DFT results

Compound & Symmetry & System & Functional & Remark & Result & expt. \\
\hline
monoclinic Sc$_2$Se$_3$ & P2$_1$/m & - & LDA & - & mean atomic volume 23 A^3/atom & - \\
Heusler TaCo$_2$Al & - & -1.5% uniaxial strain along [110] & mBEEF & - & mean atomic volume 13 A^3/atom & - \\
Ga6P2AsSb3 & P3m1 & +3.6% uniaxial strain along [0001] & GAM & - & strain energy 10.54 meV per atom; stress along the uniaxial loading direction (positive for tension) 3.535 GPa & - \\
NbRu$_{4}$Ti$_{2}$W & P4/mmm & - & HSEsol+SOC & - & mean atomic volume 14 A^3/atom & - \\
triclinic CoAgGaSe$_2$S & P1 & - & LDA & not the ground state & average DOS within approximately ±0.4 eV of the Fermi level 0.672 states/eV per atom; spin polarization near the Fermi level -57.48 %; highest spin magnetic moment among all atomic sites 2.074 μ_B & - \\
orthorhombic B$_4$PAsSb$_2$ & Pmm2 & - & r2SCAN & - & largest P–ligand distance in the first coordination shell 2.057 Å & - \\
tetragonal Cs$_2$SrF$_4$ & I4/mmm & at 4 GPa & DSH & - & calculated minimum vertical band gap 11.58 eV & - \\
NaCl-type CdSe & - & +1% biaxial strain in the (001) plane & r2SCAN & - & calculated band-gap energy 0.0 eV & CdSe (phase not stated): band gap = 1.7 eV (n-type electrode) \\